Within r2SCAN+rVV10, rhombohedral IrBa (space group #166) is found to have a crystal density of 7.70 g/cm^3, an energy relative to competing phases of 37 meV per atom, an E_coh of 5.16 eV atom⁻¹ and an electronic density of states at the Fermi level N(EF) of 0.67 per eV per atom.
monoclinic TiAs2O7 (titanium pyroarsenate) (space group #15) was studied in r2SCAN+rVV10, where its incompressibility equals 92 GPa.
Within r2SCAN, against HSE06's band edges, the Zr_V defect in ilmenite-type VCuO3 (space group #148) is found to have an acceptor level above the VBM of 0.13 eV and an ionisation energy of the defect's deepest level with respect to the closer band edge of 0.13 eV.
Within r2SCANh, monoclinic Al16Zn16O15N16S (space group #8) is found to have a mean atomic volume of 11.2 Å3/atom.